DFT results

formula & space group & system & theory & total magnetic moment per atom [Bohr magnetons per atom] \\
\hline
AuCoCl$_3$ & Cmc2$_1$ & fixed AgCoCl$_3$ cell & HSE06+D3(BJ) & 0.6 \\
MnAl$_2$Ga & P6$_3$/mmc & parallel spins & DFT-PBEsol & 0.3 \\
Co3Ni4Pt & P2/m & - & GAM & 1.1 \\
UAuAs$_2$ & P4/nmm & - & optB88-vdW & 0.5 \\
Fe$_4$CoPd$_2$Ni & I4/mmm & (001) plane strained biaxially by -1.2% & DFT (LDA) & 1.6 \\
Rh$_5$Ni & P$\bar{3}$m1 & - & DFT-PBEsol & 0.1 \\
manganese(III) sulfide (Mn$_2$S$_3$) & R$\bar{3}$c & - & hybrid DFT (HSE06) & 0.0 \\
Ru$_2$Co$_3$PtAl$_6$ & P4/mmm & - & PBEsol+SOC & 0.0 \\